Within PBE, MgBaNa2P2O8 (space group P-3) is found to have a calculated bandgap of 5.1 eV.

Ga2Zn3O6 (space group R3m) ((0001)-plane biaxial strain: +2%) was studied in PBE+D3(BJ), where its calculated bandgap equals 0.8 eV.

Within PBE, AlInCuTi (space group P4mm) is found to have a calculated bandgap of 0.0 eV.

Zr3HfO8 (space group Cmmm) was studied in HSE06, where its calculated bandgap equals 5.4 eV.